Calculated properties

| formula | case | method | remark | result |
|---|---|---|---|---|
| loss of one H from SiHOC(CH3)(CHC(CH3)(O))* to form SiOC(CH3)(CHC(CH3)(O))* and H* on mixed Co/Si-terminated CoSi2(110) | - | r²SCAN+rVV10//rev-vdW-DF2 | not checked against measurements | energy change of the surface reaction, each species adsorbed on its own 0.31 eV |
| Al(N(CH3)2)Cl* ⟶ Al(N(CH3)2)* + Cl* over the Al termination of D023-type ZrAl3(110) | - | rev-vdW-DF2 | this method puts whole depositions too far uphill | energy change of the surface reaction, each species adsorbed on its own 0.42 eV |
| (2×1)-reconstructed Ge(100) carrying one Cl on every dimer atom | etch step Br(g) → Br (on the site's own Ge), with none of the surface's bonds parted (the first reaction of Br• near the Ge-Ge dimer bond of (*Ge)2(*GeCl)GeCl), periodic surface cell, 1.28 nm² in area | r²SCAN+rVV10 | not checked against measurements; its electronic state is in doubt; without the halogen atom's spin-orbit coupling | reaction energy referenced to the separated reactants -0.99 eV |
| elementary step CH2C(CH2)N* + * → CH2CN* + CH2* on Al-terminated NiAl(100) | - | r²SCAN+rVV10//rev-vdW-DF2 | not checked against measurements | energy change of the surface reaction, each species adsorbed on its own 0.67 eV |
| Si0.5Ge0.5(100)-(2×1) with one F per dimer atom | etch step (*Ge)GeF3 → *GeF + GeF2(g) (GeF2 leaving; once the site has reacted with 2 F2), periodic surface cell, 1.22 nm² in area | HSE06-D3(BJ)//r²SCAN+rVV10 | not checked against measurements; one random arrangement of the alloy; other bonds change too | ΔEr for forming the adsorbed products, before they desorb 0.80 eV |
| Si2H6(ads) → 2 SiH3(ads) on Mo(110) with 3.6 preadsorbed Br atoms per nm² | slab area 1.12 × 10⁻¹⁴ cm² per cell | rev-vdW-DF2 | not checked against measurements; an adsorbate has partly split; it may split as it lands; an adsorbed state may be short-lived | energy change of the surface reaction, each species adsorbed on its own -0.36 eV |
| CF3C(O)O(ads) → CF3CO(ads) + O(ads) on the Rh(100) surface | - | rev-vdW-DF2 | not checked against measurements | energy change of the surface reaction, each species adsorbed on its own -0.25 eV |
| Ni(111) whose terrace holds 1.2 Cl atoms per nm² | etch step *Ni + *Cl → NiCl(g) (the Ni is an adatom, and takes Cl from the terrace), periodic surface cell, 0.83 nm² in area | RPBE//r²SCAN+rVV10 | not checked against measurements | ΔEr for forming the adsorbed products, before they desorb 0.03 eV; reaction energy to the adsorbed product in its lowest form found -0.18 eV |
| SiBrN(CH3)2* → SiN(CH3)2* + Br* on the Si/Ti-terminated C54-TiSi2(131) surface (lattice parameters a < b < c) | - | RPBE//rev-vdW-DF2 | not checked against measurements; a pose with a barely broken bond is lower | energy change of the surface reaction, each species adsorbed on its own -1.34 eV |
| SiF(ads) + H(ads) → HF(ads) + Si(ads) on Si-terminated HfSi(210) (axes b < c < a) | - | optB88-vdW//rev-vdW-DF2 | not checked against measurements | energy change of the surface reaction, each species adsorbed on its own 0.87 eV |
| the reaction Cu(C2H5)* + H* → Cu* + C2H6* on Al/Cu-terminated θ-CuAl2(101) | - | optB88-vdW//rev-vdW-DF2 | this method puts whole depositions too far uphill | energy change of the surface reaction, each species adsorbed on its own -0.50 eV |
| HF* → F* + H* on Al-terminated Al3Ta(110) with 17.2 F/nm² preadsorbed | slab area 1.4 × 10⁻¹⁴ cm² per cell | r²SCAN+rVV10//rev-vdW-DF2 | not checked against measurements; the surface itself rearranges; the layer rearranges into a lower form than its reference; the layer has a lower arrangement that the search missed; may include a further rebuilding of the surface; the layer is metastable | energy change of the surface reaction, each species adsorbed on its own -1.18 eV |
| clean AlN(0001)-2×2 with Al adatoms | reaction SiH2Cl2(g) → SiH2Cl* + Cl* (dissociative adsorption; SiH2Cl goes to the Al rest atom and Cl to the Al adatom) at an adatom and the nearest rest atom (bare Al and bare Al), 1.00 nm² cell | r²SCAN+rVV10 | not checked against measurements; other bonds change too; the product isn't quite the equation's | reaction energy ΔEr with respect to the isolated reactants -3.50 eV |
| the reaction HCOOH* → HCOO* + H* on Ru(10-15) precovered with 5.9 C2H5 per nm² | 1.35 nm² cell | optB88-vdW//rev-vdW-DF2 | not checked against measurements; the layer rearranges into a higher form than its reference, and a lower one may exist; the layer rearranges into a lower form than its reference; the layer has a lower arrangement that the search missed; the search may have missed a lower arrangement of the layer | energy change of the surface reaction, each species adsorbed on its own -1.07 eV |
| H atom transfer from adsorbed H2O to the Al-terminated Ni2Al3(10-11) surface, leaving OH* | - | RPBE//rev-vdW-DF2 | not checked against measurements | energy change of the surface reaction, each species adsorbed on its own -1.47 eV |
| the reaction Ni(CH3CH(CH2)NC(CH3)NCH(CH3)CH3)* → Ni* + CH3CH(CH2)NC(CH3)NCH(CH3)CH3* on Ni/Si-terminated NiSi(010) (axes b < a < c) | - | optB88-vdW//rev-vdW-DF2 | this method puts whole depositions too far uphill | energy change of the surface reaction, each species adsorbed on its own -0.03 eV |
| reaction CH3OH* → CH2OH* + H* on Si-terminated ZrSi2(021) (axes c < a < b) | - | r²SCAN+rVV10//rev-vdW-DF2 | not checked against measurements | energy change of the surface reaction, each species adsorbed on its own -0.84 eV |
| hydroxylated β-Ga2O3(010) facet with 5.8 terminal OH and 5.8 bridging OH per square nanometre | reaction O-H* + SiH2Cl2 → O-SiH2Cl* + HCl (first ligand exchange), simulation box cross-sectional area: 1.37 nm2 | RPBE//r²SCAN+rVV10 | not checked against measurements | overall reaction energy at the most favourable site found (isolated reactants → isolated products) 0.18 eV |
| hydroxylated (0001) slab of hexagonal La2O3 bearing 10.0 OH per square nanometer of surface | reaction O-H* + O-Ta(NtBu)(NEt2)2* → (O)2Ta(NtBu)(NEt2)* + HNEt2 (later ligand exchange; following O-H* + Ta(NtBu)(NEt2)3 → O-Ta(NtBu)(NEt2)2* + HNEt2; the grafted Ta is bonded to one O and one OH of the surface), slab model with a 1.20 nm² lateral cell | rev-vdW-DF2//r²SCAN+rVV10 | not checked against measurements | E_rxn to the isolated products, best site sampled 0.16 eV |
| α-cristobalite SiO2(101) with 4.9 single silanols per nm² | reaction O-Ta(NMe2)4* + O → O-Ta(NMe2)3(NMeCH2)* + OH (hydrogen abstraction by a radical; following O-H* + Ta(NMe2)5 → O-Ta(NMe2)4* + HNMe2; the grafted Ta is bonded to one O of the surface), 1.63 nm² cell | rev-vdW-DF2//r²SCAN+rVV10 | not checked against measurements | reaction energy from separated reactants to separated products, best site found -0.83 eV |
| Co(0001) clean surface | reaction Ti(NMe2)3* → Ti(NMe2)2* + NMe2* (further dissociation; following Ti(NMe2)4 → Ti(NMe2)3* + NMe2*; the grafted Ti is bonded to three Co of the surface), slab model with a 0.84 nm² lateral cell | RPBE//r²SCAN+rVV10 | not checked against measurements | energy of the products relative to the reactants 1.41 eV; ΔE_rxn, product at the best site found 0.79 eV |
| the reaction SiCl2SiCl3* → SiCl3* + SiCl2* on Si-terminated Mo5Si3(110) | - | optB88-vdW//rev-vdW-DF2 | not checked against measurements | energy change of the surface reaction, each species adsorbed on its own -0.58 eV |
| a-InGaZnO4 (6.9 OH/nm²) | reaction O-SiMe2(NMe2)* + H2O → O-SiMe2(OH)* + HNMe2 (co-reactant's ligand exchange; following O-H* + SiMe2(NMe2)2 → O-SiMe2(NMe2)* + HNMe2; the grafted Si is bonded to one O of the surface), simulation box cross-sectional area: 1.16 nm2 | rev-vdW-DF2//r²SCAN+rVV10 | not checked against measurements; one patch of a glass that a learned potential made; the by-product is still bonded | reaction energy from isolated reactants to adsorbed products (before desorption) 0.19 eV |
| Si(111):Br with one Br per top Si | etch step (*Si)3SiBr + Cl(g) → Si-Cl-Si, with the radical bridging the two atoms whose bond has parted (Cl• breaking the Si-Si back bond), periodic surface cell, 1.15 nm² in area | RPBE//r²SCAN+rVV10 | not checked against measurements; without the halogen atom's spin-orbit coupling | energy of reaction at the most stable site found, referenced to the separated reactants 1.17 eV |
| the reaction Al(C2H5)2(EtCp)* → Al(C2H5)(EtCp)* + C2H5* on Al/Ru-terminated RuAl(110) | - | r²SCAN+rVV10//rev-vdW-DF2 | this method puts whole depositions too far uphill; an adsorbate's ring lies on the surface, and has nearly left its metal; the slab's lower magnetic state isn't used | energy change of the surface reaction, each species adsorbed on its own -0.26 eV |
| the reaction AlH(CH3)2* → AlH(CH3)* + CH3* on Al/Sc-terminated Al3Sc(111) precovered with 5.2 I per nm² | 1.16 nm² cell | optB88-vdW//rev-vdW-DF2 | this method puts whole depositions too far uphill; an adsorbed state may be short-lived | energy change of the surface reaction, each species adsorbed on its own 0.01 eV |
| GeSe2 (amorphous) | reaction Ge-Se + H2S → Ge-SH + H-Se of one molecule with one Ge-Se bond, one bond selected for low E_product, r = 2.38 Å, θ(Ge–Se–Ge) = 81°, nearest neighbors of attacked Ge: 4 Se, of leaving Se: 2 Ge | r²SCAN+rVV10 | this method missed its lab check on reaction energies; a learned potential made the glass | energy change on reaction, starting from the free gas and the gas-free glass (negative when favoured) -0.19 eV |
| W(110) clean surface | reaction CoCp2 → Co(C5H5)* + C5H5* (dissociative adsorption), slab model with a 1.13 nm² lateral cell | r²SCAN+rVV10 | not checked against measurements | energy of reaction, from isolated reactants to product -5.55 eV |
| a-Si2N2O (1.7 NH2 nm⁻², 3.4 OH nm⁻², 3.4 NH nm⁻²) | etch step (*N)(*O)2Si(OH) + H2O(g) + H2O(g) → (*N)(*O)Si(OH)2 + *OH + H2O(g) (H2O breaking the Si-O back bond, with a second H2O as the proton's relay), at the silicon atom originally bound to oxygen at 1.62, 1.63 and 1.63 Å and to nitrogen at 1.71 Å, with the 1.63 Å bond being cleaved, 1.18 nm² slab model | RPBE//r²SCAN+rVV10 | not checked against measurements; its edge-sharing tetrahedra may be unusually reactive; one patch of a glass that a learned potential made; one site of one small amorphous model; the surface is metastable, as it has a lower form | reaction energy ΔEr (free reactants → free products) 0.57 eV; reaction energy from separated reactants to adsorbed products 0.10 eV |
| CHC(O)CHC(CH)O(ads) → CHC(O)CC(CH)O(ads) + H(ads) on the Ir(100) surface | - | optB88-vdW//rev-vdW-DF2 | not checked against measurements | energy change of the surface reaction, each species adsorbed on its own -0.41 eV |
| InN (10-10) surface, otherwise clean | reaction Al(CH3)2* → AlCH3* + CH3* (decomposition of an adsorbed fragment; the group's CH3 moves to a surface In atom that is three or more bonds from its site, and its Al atom bonds to a surface N atom that is two bonds from its site) at two bonded surface atoms (In-H and N-Al(CH3)2), slab model with a 1.61 nm² lateral cell | HSE06-D3(BJ)//r²SCAN+rVV10 | not checked against measurements; the initial surface has a lower form | energy of the products relative to the reactants -0.30 eV |
| hydrogenated amorphous Si network (H12Si108) in which 10% of the atoms are H | reaction Si-H + NH3 → Si-NH2 + H2 of one molecule with one Si-H bond, one typical site, bond length 1.5 Å, first shell of attacked Si: H 1.50 Å, Si 2.35 Å, Si 2.36 Å, Si 2.36 Å, first shell of leaving H: 1 Si | r²SCAN+rVV10 | this method missed its lab check on reaction energies; a learned potential made the glass; some cells of the glass have a lower form | energy change on reaction (starting from the free gas and the empty glass, by-product lost to the gas phase, negative if energetically favoured) 0.01 eV |